Simulation summary

Calculations on the Al(N,N'-dimethylacetamidinate)(CH₃)₂ fragment on Al/Ru-terminated RuAl(110) (Me-amd: N,N'-dimethylacetamidinate) with rev-vdW-DF2 (remark: some starts fell apart, so it may be short-lived) yield a shortest Al–Ru bond length between adsorbate and surface of 2.51 Å, a shortest Al_ads–Al_surf distance of 2.68 Å, a shortest C–Ru bond length between adsorbate and surface of 2.38 Å, a shortest N–Al bond length between adsorbate and surface of 2.01 Å, a shortest N–Ru bond length between adsorbate and surface of 2.28 Å and a longest Al-C bond length in the adsorbate of 2.12 Å.